DFT results

Crystal, Space group, Case, Method, Remark, Result
InGaS₂(203) surface, Cmc2₁, -, r²SCAN+rVV10, perhaps lowered by a distortion, surface energy 0.69 J/m²
Sc₆Zr₂WC₈, P3̄1m, Heᵢ, r2SCAN meta-GGA, in a cell of 17 atoms, binding energy of one added He atom -0.49 eV; volume that one added He atom takes up 1.1 Å³
CaReB₄, Pbam, -, r2SCAN meta-GGA, -, electronic permittivity by r2SCAN 19.25
quaternary Heusler MnCoNiSn, F-43m, -, r2SCAN meta-GGA, -, formation energy -0.22 eV per atom
RaSn₁₂Te₁₃, R3̄, -, r²SCAN+rVV10, -, volume 33.0 Å³ per atom
Ir2Ga2Sn, Pcca, (012) surface, r2SCAN meta-GGA, -, work function 4.49 eV
VTc₂Ge, Fm3̄m, -, "r²SCAN+rVV10, harmonic", -, "lowest optical phonon at Γ (negative if imaginary) by r2SCAN 187 cm⁻¹; highest phonon at Γ without the LO shift by r2SCAN 239 cm⁻¹; lowest phonon among the waves that double the cell (negative if imaginary) by r2SCAN 112 cm⁻¹; most imaginary phonon (negative, or 0 if there is none) by r2SCAN 0 cm⁻¹; top of the phonon spectrum by r2SCAN 290 cm⁻¹; mean phonon frequency by r2SCAN 199 cm⁻¹"
Ba₃AgSbO₆(011̄2) surface, R3̄c, -, r2SCAN meta-GGA, may be polar, surface energy 0.99 J/m²
PbNd3Sb4Se4S8, P1, (10-1) surface, r²SCAN+rVV10, -, surface energy 0.40 J/m²
BeSiO3, Ibam, -, r2SCAN meta-GGA, -, formation energy -2.99 eV per atom
Ga₂AlAs₃, I4̄m2, -, r²SCAN+rVV10, -, density 4.79 g/cm³; cohesive energy 3.66 eV/atom
Ti₄Co₇Ge(011̄2) surface, P3̄m1, -, r2SCAN meta-GGA, -, work function 3.90 eV